isolated Nb adatom at the B-type step (triangular microfacet) on Zn(0001) by r2SCAN+rVV10 (remark: this method missed its lab check on barriers) → upper-terrace diffusion barrier (hopping) 0.723 eV